Relaxed structures from a DFT study of the reaction O-H* + InMe3 → O-InMe2* + CH4 (first ligand exchange) on 4H-SiC(0001), with one OH on each top Si atom

They can include metastable forms, forms that only their symmetry keeps from distorting, and reference structures, such as a clean host or a free molecule. Many lattices were held, and may come from another functional. Learned potentials proposed many of the starting structures, and made any amorphous part.

A slab (51 C, 33 H, 1 In, 12 O and 48 Si atoms), relaxed in r2SCAN+rVV10 with the first 36 atoms held:
145
Lattice="10.6518 0 0 -5.3259 9.2248 0 0 0 27.5" pbc="T T F"
H 0 0 6
H 5.326 0 6
H 2.663 1.538 6
H 7.989 1.538 6
H 0 3.075 6
H 5.326 3.075 6
H -2.663 4.613 6
H 2.663 4.613 6
H 0 6.15 6
H 5.326 6.15 6
H -2.663 7.688 6
H 2.663 7.688 6
C 0 0 7.098
C 5.326 0 7.098
C 2.663 1.537 7.098
C 7.989 1.537 7.098
C 0 3.075 7.098
C 5.326 3.075 7.098
C -2.663 4.612 7.098
C 2.663 4.612 7.098
C 0 6.15 7.098
C 5.326 6.15 7.098
C -2.663 7.687 7.098
C 2.663 7.687 7.098
Si 3.551 0 7.729
Si 8.877 0 7.729
Si 0.888 1.537 7.729
Si 6.214 1.537 7.729
Si -1.775 3.075 7.729
Si 3.551 3.075 7.729
Si 0.888 4.612 7.729
Si 6.213 4.612 7.729
Si -1.775 6.15 7.729
Si 3.551 6.15 7.729
Si -4.438 7.687 7.729
Si 0.888 7.687 7.729
C 3.552 -0.001 9.614
C 8.877 -0.001 9.616
C 0.888 1.539 9.615
C 6.215 1.538 9.616
C 3.552 3.074 9.614
C 8.876 3.073 9.616
C 0.887 4.612 9.616
C 6.215 4.613 9.614
C -1.775 6.149 9.615
C 3.551 6.15 9.614
C -4.438 7.69 9.615
C 0.887 7.687 9.615
Si 0.001 0.003 10.245
Si 5.327 0.001 10.244
Si 2.664 1.536 10.242
Si 7.99 1.535 10.247
Si -0.002 3.076 10.247
Si 5.327 3.076 10.242
Si -2.662 4.611 10.245
Si 2.663 4.611 10.241
Si -0.001 6.15 10.245
Si 5.326 6.151 10.241
Si -2.662 7.686 10.242
Si 2.663 7.686 10.243
C 0.002 0.006 12.128
C 5.327 0.002 12.127
C 2.665 1.535 12.122
C 7.991 1.533 12.132
C -0.002 3.077 12.132
C 5.328 3.078 12.123
C -2.661 4.609 12.128
C 2.664 4.609 12.12
C -0.001 6.152 12.128
C 5.326 6.154 12.12
C -2.662 7.684 12.124
C 2.663 7.685 12.124
Si -0.887 1.54 12.773
Si 4.44 1.542 12.757
Si 1.777 3.071 12.754
Si 7.102 3.07 12.761
Si -0.887 4.617 12.77
Si 4.439 4.617 12.753
Si 1.776 6.144 12.756
Si 7.101 6.145 12.755
Si -0.888 7.691 12.761
Si 4.44 7.693 12.755
Si -3.547 9.221 12.759
Si 1.776 9.219 12.766
C 4.445 1.551 14.645
C 1.783 3.066 14.639
C 7.107 3.061 14.649
C 4.443 4.625 14.641
C 1.781 6.136 14.643
C 7.103 6.136 14.643
C 4.445 7.702 14.64
C -0.884 1.546 14.679
C -0.883 4.624 14.671
C -0.886 7.699 14.653
C -3.54 9.215 14.65
C 1.779 9.209 14.66
Si 5.332 6.164 15.248
Si 0.011 0.009 15.265
Si 5.332 0.016 15.261
Si 2.678 1.533 15.251
Si 7.992 1.522 15.278
Si 0.022 3.087 15.267
Si 5.338 3.093 15.255
Si 2.677 4.6 15.251
Si 7.993 4.598 15.265
Si 0.017 6.169 15.266
Si -2.659 7.668 15.255
Si 2.679 7.668 15.256
O 0.059 0.069 16.927
O 5.41 0.089 16.91
O 2.812 1.501 16.901
O 8.055 1.506 16.924
O 0.241 3.109 16.902
O 5.443 3.166 16.904
O 2.797 4.547 16.9
O -2.616 4.594 16.916
O 0.162 6.244 16.91
O 5.413 6.235 16.897
O -2.638 7.618 16.915
O 2.82 7.585 16.896
H 4.614 0.46 17.324
H 7.23 1.216 17.345
H 4.632 3.502 17.32
H 7.249 4.18 17.31
H 1.965 4.301 17.335
H 4.571 6.503 17.305
H -3.132 6.873 17.293
H -4.64 8.666 17.323
H 1.971 1.587 17.374
H -0.612 6.594 17.374
H 2.013 7.308 17.358
H -0.537 3.119 17.478
H 1.514 8.955 18.973
H -1.549 3.061 19.144
In 9.559 0.311 19.331
H -3.749 8.631 19.293
H 5.823 7.222 19.374
H 0.177 2.803 19.54
C -0.842 2.447 19.711
H 2.344 7.565 19.7
C -4.684 8.25 19.716
C 2.274 8.657 19.698
H 1.933 8.972 20.689
H -1.069 2.611 20.77
H -4.547 8.213 20.802

A slab (51 C, 33 H, 1 In, 12 O and 48 Si atoms), relaxed in r2SCAN+rVV10 with the first 36 atoms held:
145
Lattice="10.6518 0 0 -5.3259 9.2248 0 0 0 27.5" pbc="T T F"
H 0 0 6
H 5.326 0 6
H 2.663 1.538 6
H 7.989 1.538 6
H 0 3.075 6
H 5.326 3.075 6
H -2.663 4.613 6
H 2.663 4.613 6
H 0 6.15 6
H 5.326 6.15 6
H -2.663 7.688 6
H 2.663 7.688 6
C 0 0 7.098
C 5.326 0 7.098
C 2.663 1.537 7.098
C 7.989 1.537 7.098
C 0 3.075 7.098
C 5.326 3.075 7.098
C -2.663 4.612 7.098
C 2.663 4.612 7.098
C 0 6.15 7.098
C 5.326 6.15 7.098
C -2.663 7.687 7.098
C 2.663 7.687 7.098
Si 3.551 0 7.729
Si 8.877 0 7.729
Si 0.888 1.537 7.729
Si 6.214 1.537 7.729
Si -1.775 3.075 7.729
Si 3.551 3.075 7.729
Si 0.888 4.612 7.729
Si 6.213 4.612 7.729
Si -1.775 6.15 7.729
Si 3.551 6.15 7.729
Si -4.438 7.687 7.729
Si 0.888 7.687 7.729
C 8.877 -0.001 9.615
C 0.888 1.539 9.615
C 6.215 1.539 9.616
C -1.776 3.074 9.616
C 3.551 3.073 9.614
C 0.887 4.613 9.615
C 6.213 4.614 9.615
C -1.776 6.149 9.614
C 3.551 6.149 9.615
C -4.439 7.69 9.616
C 0.888 7.689 9.615
C -1.775 9.223 9.614
Si 0 0.003 10.246
Si 5.326 0.002 10.243
Si 2.663 1.535 10.243
Si 7.99 1.536 10.246
Si -0.001 3.075 10.246
Si 5.326 3.077 10.244
Si 2.664 4.61 10.242
Si 7.988 4.611 10.243
Si 0 6.152 10.241
Si 5.326 6.153 10.244
Si -2.663 7.686 10.244
Si 2.664 7.686 10.244
C 0 0.006 12.128
C 5.327 0.006 12.125
C 2.663 1.532 12.122
C 7.991 1.533 12.13
C -0.001 3.077 12.129
C 5.327 3.08 12.126
C 2.664 4.607 12.121
C 7.987 4.608 12.125
C 0 6.155 12.121
C 5.326 6.156 12.126
C -2.663 7.683 12.125
C 2.665 7.683 12.127
Si -0.886 1.539 12.775
Si 4.437 1.545 12.759
Si 1.778 3.067 12.755
Si 7.102 3.068 12.761
Si -0.889 4.62 12.755
Si 4.439 4.62 12.758
Si 1.775 6.141 12.754
Si 7.101 6.144 12.761
Si -0.888 7.695 12.757
Si 4.444 7.697 12.768
Si -3.553 9.219 12.763
Si 1.776 9.219 12.757
C 1.783 3.056 14.642
C -0.885 4.635 14.642
C 4.444 4.63 14.648
C 1.779 6.127 14.642
C -0.879 7.707 14.649
C -3.546 9.207 14.645
C -0.881 1.551 14.679
C 4.443 1.556 14.651
C 7.107 3.058 14.657
C 7.107 6.134 14.653
C 4.45 7.707 14.656
C 1.784 9.209 14.651
Si 0.014 3.102 15.245
Si 2.68 7.659 15.239
Si 0.021 0.014 15.34
Si 5.338 0.021 15.251
Si 2.669 1.512 15.257
Si 8.002 1.518 15.256
Si 5.334 3.097 15.259
Si -2.649 4.597 15.258
Si 2.675 4.589 15.255
Si 0.013 6.171 15.254
Si 5.337 6.172 15.262
Si -2.651 7.675 15.256
O 0.133 0.071 16.946
O 5.453 0.119 16.907
O 2.738 1.424 16.909
O 7.985 1.431 16.946
O 0.118 3.221 16.887
O 5.431 3.167 16.911
O -2.537 4.514 16.909
O 2.778 4.508 16.905
O 0.105 6.247 16.906
O 5.429 6.228 16.915
O -2.522 7.597 16.905
O 2.775 7.568 16.882
H 7.113 1.087 17.239
H 4.644 0.475 17.314
H 1.933 0.988 17.254
H 4.631 3.549 17.312
H -0.623 3.704 17.288
H 1.982 4.123 17.309
H 7.302 4.183 17.325
H -0.695 6.63 17.305
H 4.623 6.605 17.308
H 1.982 7.195 17.303
H -3.345 7.312 17.335
In 9.568 0.668 18.557
H 0.856 2.469 19.292
H 1.983 8.524 19.297
H 6.252 7.185 19.437
H 3.372 7.435 19.448
H -3.567 8.763 19.376
H -0.726 3.237 19.509
C -0.167 2.306 19.634
C 3.025 8.455 19.62
C -3.943 7.976 20.033
H -3.112 7.565 20.605
H -0.16 2.057 20.698
H -4.683 8.386 20.72
H 3.076 8.67 20.69

A slab (51 C, 33 H, 1 In, 12 O and 48 Si atoms), relaxed in r2SCAN+rVV10 with the first 36 atoms held:
145
Lattice="10.6518 0 0 -5.3259 9.2248 0 0 0 27.5" pbc="T T F"
H 0 0 6
H 5.326 0 6
H 2.663 1.538 6
H 7.989 1.538 6
H 0 3.075 6
H 5.326 3.075 6
H -2.663 4.613 6
H 2.663 4.613 6
H 0 6.15 6
H 5.326 6.15 6
H -2.663 7.688 6
H 2.663 7.688 6
C 0 0 7.098
C 5.326 0 7.098
C 2.663 1.537 7.098
C 7.989 1.537 7.098
C 0 3.075 7.098
C 5.326 3.075 7.098
C -2.663 4.612 7.098
C 2.663 4.612 7.098
C 0 6.15 7.098
C 5.326 6.15 7.098
C -2.663 7.687 7.098
C 2.663 7.687 7.098
Si 3.551 0 7.729
Si 8.877 0 7.729
Si 0.888 1.537 7.729
Si 6.214 1.537 7.729
Si -1.775 3.075 7.729
Si 3.551 3.075 7.729
Si 0.888 4.612 7.729
Si 6.213 4.612 7.729
Si -1.775 6.15 7.729
Si 3.551 6.15 7.729
Si -4.438 7.687 7.729
Si 0.888 7.687 7.729
C 3.551 0.002 9.616
C 8.877 0.001 9.614
C 0.887 1.537 9.615
C 6.213 1.536 9.616
C -1.776 3.077 9.615
C 3.55 3.076 9.615
C 0.887 4.613 9.616
C 6.214 4.611 9.615
C -1.776 6.151 9.616
C 3.551 6.151 9.614
C -4.437 7.687 9.615
C 0.887 7.686 9.616
Si 0.001 -0.001 10.243
Si 2.663 1.54 10.244
Si 7.989 1.539 10.243
Si -0.001 3.075 10.244
Si 5.326 3.073 10.243
Si -2.663 4.614 10.245
Si 2.663 4.615 10.243
Si -0.001 6.15 10.247
Si 5.327 6.148 10.243
Si -2.662 7.689 10.245
Si 2.663 7.689 10.242
Si -0.001 9.222 10.246
C 2.663 1.543 12.126
C 7.989 1.542 12.124
C 0 3.072 12.126
C 5.326 3.07 12.123
C -2.663 4.617 12.128
C 2.662 4.617 12.124
C -0.001 6.148 12.132
C 5.326 6.146 12.124
C -2.662 7.692 12.129
C 2.663 7.691 12.123
C -5.325 9.222 12.125
C -0.001 9.219 12.13
Si 1.777 0.006 12.76
Si 7.103 0.005 12.758
Si 4.438 1.532 12.761
Si 9.764 1.533 12.759
Si 1.775 3.083 12.76
Si 7.101 3.08 12.759
Si -0.888 4.607 12.764
Si 4.438 4.606 12.757
Si -3.551 6.157 12.761
Si 1.776 6.157 12.761
Si -0.89 7.683 12.772
Si 4.438 7.682 12.757
C 7.11 0.016 14.644
C 9.77 1.523 14.649
C 7.105 3.089 14.649
C 4.443 4.596 14.644
C 4.444 7.672 14.647
C 1.783 0.017 14.651
C 4.443 1.524 14.652
C 1.78 3.094 14.652
C -0.883 4.597 14.656
C -3.546 6.167 14.651
C 1.781 6.168 14.651
C -0.885 7.675 14.679
Si 2.675 1.56 15.257
Si 8.002 1.556 15.261
Si 0.012 3.056 15.265
Si 5.338 3.061 15.261
Si -2.655 4.63 15.258
Si 2.676 4.634 15.258
Si 0.014 6.129 15.271
Si 5.335 6.13 15.255
Si -2.657 7.705 15.273
Si 2.677 7.708 15.26
Si -5.316 9.207 15.251
Si 0.02 9.217 15.264
O 2.789 1.626 16.906
O 8.128 1.632 16.907
O 0.118 2.984 16.913
O 5.446 3.01 16.909
O -2.56 4.706 16.903
O 2.79 4.704 16.907
O 0.144 6.056 16.915
O 5.426 6.053 16.903
O -2.672 7.794 16.943
O 2.791 7.779 16.907
O -5.187 9.129 16.9
O 0.215 9.19 16.898
H -3.522 8.197 17.228
H 7.316 1.942 17.341
H 1.985 1.96 17.336
H -0.684 2.629 17.332
H 4.629 2.72 17.344
H 7.277 5.027 17.323
H 1.996 5.075 17.326
H 4.62 5.692 17.309
H 1.999 8.151 17.329
H 4.687 8.754 17.345
H -0.603 5.64 17.376
H -0.56 9.157 17.478
H 4.005 1.004 19.133
H -1.581 4.833 19.221
H 5.822 7.107 19.199
In -2.11 7.564 19.491
H 5.463 0.062 19.557
H -0.064 5.693 19.591
H -4.567 8.828 19.564
C 4.39 0.172 19.729
C -1.134 5.644 19.8
C -4.251 7.809 19.802
H 4.253 0.45 20.78
H -1.256 5.394 20.859
H 6.171 7.622 20.855

A slab (51 C, 33 H, 1 In, 12 O and 48 Si atoms), relaxed in r2SCAN+rVV10 with the first 36 atoms held:
145
Lattice="10.6518 0 0 -5.3259 9.2248 0 0 0 27.5" pbc="T T F"
H 0 0 6
H 5.326 0 6
H 2.663 1.538 6
H 7.989 1.538 6
H 0 3.075 6
H 5.326 3.075 6
H -2.663 4.613 6
H 2.663 4.613 6
H 0 6.15 6
H 5.326 6.15 6
H -2.663 7.688 6
H 2.663 7.688 6
C 0 0 7.098
C 5.326 0 7.098
C 2.663 1.537 7.098
C 7.989 1.537 7.098
C 0 3.075 7.098
C 5.326 3.075 7.098
C -2.663 4.612 7.098
C 2.663 4.612 7.098
C 0 6.15 7.098
C 5.326 6.15 7.098
C -2.663 7.687 7.098
C 2.663 7.687 7.098
Si 3.551 0 7.729
Si 8.877 0 7.729
Si 0.888 1.537 7.729
Si 6.214 1.537 7.729
Si -1.775 3.075 7.729
Si 3.551 3.075 7.729
Si 0.888 4.612 7.729
Si 6.213 4.612 7.729
Si -1.775 6.15 7.729
Si 3.551 6.15 7.729
Si -4.438 7.687 7.729
Si 0.888 7.687 7.729
C 3.55 0.001 9.614
C 8.876 0.001 9.615
C 0.887 1.536 9.615
C 6.213 1.538 9.616
C -1.775 3.076 9.615
C 3.551 3.076 9.615
C 0.888 4.611 9.616
C 6.213 4.612 9.615
C -1.775 6.151 9.615
C 3.55 6.151 9.616
C 0.888 7.686 9.614
C 6.213 7.686 9.616
Si 2.662 1.539 10.243
Si 7.988 1.54 10.244
Si 0 3.073 10.244
Si 5.326 3.075 10.245
Si -2.663 4.614 10.243
Si 2.664 4.614 10.245
Si 0 6.148 10.243
Si 5.325 6.147 10.246
Si -2.664 7.689 10.243
Si 2.663 7.689 10.244
Si 0 9.223 10.242
Si 5.325 9.223 10.244
C 2.663 1.542 12.125
C 7.988 1.543 12.125
C 0 3.07 12.126
C 5.325 3.073 12.128
C -2.663 4.617 12.125
C 2.663 4.616 12.129
C 0.001 6.146 12.125
C 5.324 6.144 12.131
C -2.664 7.692 12.124
C 2.664 7.692 12.126
C 0 9.22 12.122
C 5.325 9.22 12.126
Si 1.775 0.006 12.759
Si 7.101 0.006 12.759
Si 4.44 1.531 12.756
Si 9.764 1.531 12.761
Si 1.774 3.081 12.762
Si 7.101 3.082 12.761
Si -0.888 4.606 12.759
Si 4.435 4.606 12.771
Si -3.55 6.156 12.761
Si 1.777 6.156 12.759
Si -0.889 7.682 12.756
Si 4.439 7.682 12.763
C 7.106 0.017 14.65
C 4.446 1.519 14.641
C -0.883 4.595 14.648
C -3.546 6.166 14.649
C 1.782 6.167 14.649
C -0.885 7.672 14.646
C 1.78 0.016 14.65
C 9.768 1.521 14.651
C 1.779 3.089 14.655
C 7.106 3.093 14.652
C 4.437 4.594 14.676
C 4.444 7.671 14.655
Si 0.007 6.133 15.244
Si 2.679 1.554 15.25
Si 8 1.558 15.261
Si 5.339 3.048 15.262
Si 0.008 3.055 15.267
Si -2.651 4.633 15.264
Si 2.662 4.627 15.272
Si 5.34 6.133 15.267
Si -2.652 7.706 15.261
Si 2.675 7.709 15.261
Si -5.313 9.208 15.263
Si 0.012 9.204 15.258
O 2.839 1.623 16.89
O 8.106 1.629 16.91
O 0.099 2.992 16.913
O 5.436 2.954 16.91
O -2.541 4.705 16.911
O 2.639 4.734 16.943
O 0.138 6.074 16.89
O 5.496 6.081 16.909
O -2.533 7.774 16.908
O 2.78 7.779 16.91
O -5.197 9.144 16.911
O 0.117 9.131 16.907
H 1.84 5.243 17.208
H 7.31 1.998 17.326
H 4.676 2.495 17.307
H -0.705 2.637 17.326
H 7.328 5.098 17.332
H -0.636 5.707 17.348
H -3.336 8.106 17.341
H 1.984 8.152 17.326
H -0.679 8.761 17.324
H 4.653 8.806 17.341
H 2.048 1.865 17.395
H 4.74 5.755 17.418
H 5.549 4.248 19.098
H 1.276 1.882 19.311
H 1.398 6.602 19.252
H 2.981 1.405 19.523
In 2.794 4.207 19.53
H 0.245 5.291 19.587
H 5.027 5.875 19.607
C 2.216 2.124 19.817
C 4.877 4.802 19.755
C 1.232 5.692 19.831
H 5.158 4.575 20.788
H 2.035 2.001 20.891
H 1.228 5.967 20.89

A slab (51 C, 33 H, 1 In, 12 O and 48 Si atoms), relaxed in r2SCAN+rVV10 with the first 36 atoms held:
145
Lattice="10.6518 0 0 -5.3259 9.2248 0 0 0 27.5" pbc="T T F"
H 0 0 6
H 5.326 0 6
H 2.663 1.538 6
H 7.989 1.538 6
H 0 3.075 6
H 5.326 3.075 6
H -2.663 4.613 6
H 2.663 4.613 6
H 0 6.15 6
H 5.326 6.15 6
H -2.663 7.688 6
H 2.663 7.688 6
C 0 0 7.098
C 5.326 0 7.098
C 2.663 1.537 7.098
C 7.989 1.537 7.098
C 0 3.075 7.098
C 5.326 3.075 7.098
C -2.663 4.612 7.098
C 2.663 4.612 7.098
C 0 6.15 7.098
C 5.326 6.15 7.098
C -2.663 7.687 7.098
C 2.663 7.687 7.098
Si 3.551 0 7.729
Si 8.877 0 7.729
Si 0.888 1.537 7.729
Si 6.214 1.537 7.729
Si -1.775 3.075 7.729
Si 3.551 3.075 7.729
Si 0.888 4.612 7.729
Si 6.213 4.612 7.729
Si -1.775 6.15 7.729
Si 3.551 6.15 7.729
Si -4.438 7.687 7.729
Si 0.888 7.687 7.729
C 3.551 0 9.614
C 8.877 -0.001 9.616
C 0.887 1.54 9.616
C 6.215 1.538 9.616
C 3.551 3.074 9.614
C 8.876 3.074 9.616
C 0.887 4.613 9.616
C 6.214 4.614 9.615
C -1.776 6.149 9.615
C 3.55 6.15 9.614
C -4.439 7.69 9.615
C 0.887 7.688 9.615
Si 0 0.004 10.245
Si 5.326 0.001 10.244
Si 2.663 1.537 10.242
Si 7.99 1.536 10.247
Si -0.002 3.076 10.247
Si 5.327 3.076 10.242
Si -2.662 4.612 10.245
Si 2.663 4.611 10.242
Si -0.001 6.15 10.244
Si 5.326 6.152 10.241
Si -2.663 7.687 10.242
Si 2.662 7.687 10.243
C 0.001 0.007 12.129
C 5.326 0.004 12.126
C 2.664 1.535 12.122
C 7.99 1.534 12.133
C -0.002 3.078 12.133
C 5.327 3.079 12.123
C -2.662 4.61 12.128
C 2.663 4.61 12.121
C -0.001 6.153 12.127
C 5.325 6.155 12.122
C -2.663 7.684 12.123
C 2.662 7.685 12.125
Si -0.888 1.542 12.774
Si 4.439 1.544 12.756
Si 1.776 3.071 12.757
Si 7.101 3.071 12.762
Si -0.888 4.619 12.769
Si 4.438 4.618 12.754
Si 1.775 6.145 12.758
Si 7.1 6.147 12.756
Si -0.888 7.692 12.759
Si 4.438 7.694 12.756
Si -3.548 9.221 12.758
Si 1.775 9.219 12.766
C 4.443 1.554 14.645
C 1.781 3.064 14.643
C 4.442 4.626 14.643
C 1.779 6.136 14.646
C 7.101 6.138 14.645
C -0.887 7.701 14.649
C 4.442 7.703 14.642
C -3.542 9.214 14.649
C -0.884 1.549 14.68
C 7.105 3.062 14.65
C -0.885 4.627 14.669
C 1.778 9.21 14.66
Si 5.329 6.166 15.249
Si 0.008 0.01 15.264
Si 5.331 0.017 15.259
Si 2.676 1.528 15.253
Si 7.991 1.523 15.28
Si 0.019 3.092 15.269
Si 5.336 3.093 15.256
Si 2.675 4.598 15.254
Si 7.991 4.599 15.263
Si 0.014 6.172 15.266
Si -2.658 7.669 15.255
Si 2.676 7.669 15.261
O 0.056 0.079 16.924
O 5.406 0.086 16.908
O 2.811 1.475 16.902
O 8.044 1.511 16.926
O 0.219 3.131 16.904
O 5.44 3.162 16.906
O 2.794 4.535 16.903
O -2.62 4.599 16.916
O 5.402 6.244 16.901
O 0.146 6.255 16.911
O -2.624 7.615 16.915
O 2.812 7.587 16.901
H 4.606 0.458 17.317
H 7.217 1.214 17.34
H 4.628 3.493 17.325
H 1.976 4.229 17.33
H 7.253 4.171 17.311
H 4.544 6.464 17.303
H -3.078 6.847 17.295
H -4.789 8.568 17.336
H 1.97 1.362 17.37
H -0.609 6.665 17.358
H 2.003 7.311 17.361
H -0.567 3.231 17.461
H 1.46 9.064 19.021
H -1.682 3.154 19.153
H 5.819 7.384 19.304
H -3.788 8.822 19.343
In 9.504 0.432 19.375
H 0.051 2.956 19.541
C -0.955 2.574 19.728
H 2.306 7.652 19.68
C -4.719 8.389 19.722
C 2.232 8.742 19.722
H 1.899 9.015 20.729
H -1.177 2.75 20.786
H -4.601 8.27 20.803

A slab (51 C, 33 H, 1 In, 12 O and 48 Si atoms), relaxed in r2SCAN+rVV10 with the first 36 atoms held:
145
Lattice="10.6518 0 0 -5.3259 9.2248 0 0 0 27.5" pbc="T T F"
H 0 0 6
H 5.326 0 6
H 2.663 1.538 6
H 7.989 1.538 6
H 0 3.075 6
H 5.326 3.075 6
H -2.663 4.613 6
H 2.663 4.613 6
H 0 6.15 6
H 5.326 6.15 6
H -2.663 7.688 6
H 2.663 7.688 6
C 0 0 7.098
C 5.326 0 7.098
C 2.663 1.537 7.098
C 7.989 1.537 7.098
C 0 3.075 7.098
C 5.326 3.075 7.098
C -2.663 4.612 7.098
C 2.663 4.612 7.098
C 0 6.15 7.098
C 5.326 6.15 7.098
C -2.663 7.687 7.098
C 2.663 7.687 7.098
Si 3.551 0 7.729
Si 8.876 0 7.729
Si 0.888 1.537 7.729
Si 6.214 1.537 7.729
Si -1.775 3.075 7.729
Si 3.551 3.075 7.729
Si 0.888 4.612 7.729
Si 6.214 4.612 7.729
Si -1.775 6.15 7.729
Si 3.551 6.15 7.729
Si -4.438 7.687 7.729
Si 0.888 7.687 7.729
C 3.551 0.002 9.616
C 8.878 0.001 9.616
C 0.888 1.537 9.616
C 6.214 1.537 9.614
C -1.775 3.077 9.615
C 3.55 3.075 9.616
C 0.888 4.611 9.615
C 6.214 4.612 9.615
C -1.775 6.152 9.616
C 3.551 6.151 9.615
C -4.438 7.686 9.616
C 0.889 7.686 9.615
Si 2.662 1.538 10.247
Si 7.99 1.539 10.242
Si 0.001 3.074 10.244
Si 5.326 3.073 10.243
Si -2.663 4.615 10.243
Si 2.663 4.614 10.244
Si 0.001 6.149 10.243
Si 5.326 6.148 10.244
Si -2.663 7.69 10.246
Si 2.664 7.689 10.243
Si -5.324 9.223 10.245
Si 0.001 9.224 10.242
C 2.662 1.54 12.131
C 7.99 1.542 12.123
C 0.002 3.071 12.126
C 5.326 3.071 12.123
C -2.662 4.618 12.124
C 2.664 4.616 12.126
C 0.002 6.146 12.124
C 5.327 6.146 12.126
C -2.663 7.694 12.13
C 2.665 7.691 12.125
C -5.323 9.221 12.128
C 0.001 9.222 12.122
Si 1.775 0.006 12.772
Si 7.102 0.006 12.755
Si 4.44 1.531 12.76
Si 9.765 1.532 12.759
Si 1.777 3.081 12.764
Si 7.101 3.082 12.756
Si -0.887 4.608 12.759
Si 4.439 4.606 12.76
Si -3.55 6.156 12.761
Si 1.776 6.156 12.759
Si -0.884 7.683 12.759
Si 4.44 7.682 12.76
C 7.109 0.017 14.644
C 4.446 1.52 14.65
C 9.77 1.522 14.649
C 7.106 3.092 14.643
C -0.882 4.599 14.648
C 1.782 6.166 14.65
C -0.877 7.673 14.644
C 1.78 0.015 14.678
C 1.782 3.091 14.656
C 4.444 4.596 14.651
C -3.545 6.165 14.652
C 4.446 7.672 14.65
Si 2.68 1.56 15.271
Si 7.999 1.559 15.253
Si 0.01 3.059 15.258
Si 5.34 3.055 15.259
Si -2.65 4.627 15.259
Si 2.677 4.633 15.263
Si 0.014 6.132 15.261
Si 5.339 6.13 15.257
Si -2.641 7.697 15.263
Si 2.674 7.707 15.251
Si 0.016 9.206 15.26
Si 5.332 9.21 15.271
O 2.813 1.63 16.915
O 8.09 1.637 16.9
O 0.104 2.983 16.903
O 5.453 2.985 16.907
O -2.54 4.679 16.907
O 2.785 4.705 16.911
O 0.137 6.056 16.907
O 5.45 6.063 16.906
O -2.446 7.725 16.898
O 2.803 7.786 16.9
O 0.133 9.134 16.906
O 5.316 9.118 16.941
H 4.464 8.717 17.224
H 7.282 1.991 17.307
H 4.657 2.618 17.326
H -0.714 2.67 17.323
H 7.293 4.965 17.343
H 1.982 5.056 17.331
H -0.676 5.748 17.339
H 4.645 5.724 17.332
H 2.022 8.156 17.343
H -0.662 8.77 17.329
H 2.065 2.035 17.381
H -3.224 7.756 17.474
H 8.483 0.584 19.145
H 6.651 6.697 19.093
H 1.122 2.849 19.191
In 0.542 0.129 19.487
H 2.613 1.97 19.618
H -2.549 7.623 19.568
H 3.4 8.115 19.632
C -3.624 7.511 19.718
C 1.538 2.041 19.795
C 3.724 9.145 19.801
H 8.814 0.185 20.837
H 1.388 2.308 20.846
H -3.783 7.206 20.759
